DFT results

Crystal & Space group & System & Theory & Remark & Result \\
\hline
trigonal Sr$_5$PbS$_6$ & P-31m & - & r2SCAN meta-GGA & - & elastic Debye temperature 295.5 K \\
trigonal MnZnS$_2$ & P3m1 & ferromagnetic order & DFT-LDA & doubtful: it includes the strain energy of another functional's geometry & energy of formation -0.5 eV per atom \\
rhombohedral CaCrCl$_6$ & R-3 & - & HSE06 hybrid DFT & - & bulk modulus 19 GPa \\
hexagonal Nb$_2$NiAl$_3$ & P6$_3$/mmc & biaxially strained by -2.4% in the (10-10) plane & HSE06 hybrid DFT & - & density of states within about 0.4 eV of the Fermi level 0.278 states/eV per atom \\